Computed values

Task: estimate the PET-OMat-S (machine-learned potential) result for orthorhombic As2Bi2NaSc (#25).
Answer: lowest optical phonon at the zone centre (negative if imaginary) 36.58 cm⁻¹